Simulation summary

β-ZrF4(100) with one added ZrF4 unit, reaction Zr(HCOO)3* + F* → ZrF(HCOO)3(g) at the added Zr atom (originally bonded to 6 F), 1.54 nm² cell
functional: r2SCAN+rVV10
remark: not checked against measurements
desorption energy (E_des) of the etch product: 3.54 eV

O6 Pb2 Ti1 Zr1 (R3m, no. 160), rhenium atom occupying a zirconium lattice site, μi = μi(pure element) for every species
functional: DFT-HSE06
remark: a hybrid suits this metal reservoir poorly; not checked against measurements
charge-state -1 formation energy (EF at the VB maximum): 10.00 eV
charge-state -2 formation energy (EF at the VB maximum): 13.44 eV

Mo (bcc) grain boundary (Σ3, twist, (110) plane) with Sc solute, solute coverage of one atom per 0.84 nm²
functional: RPBE
remark: only its sign in r2SCAN was checked against measurements
Rice-Wang ΔW_sep per solute, most favorable free-surface site on either side of the fracture (< 0 embrittling): -1.13 eV

first-order saddle point on the gas-phase protolysis pathway from PtClI(CO)2 + HI to PtI2(CO)2 + HCl, on the singlet surface
functional: ωB97X-D3(BJ)
r_H–Cl (forming bond): 1.51 Å
Mayer bond index for the forming H-Cl bond: 0.50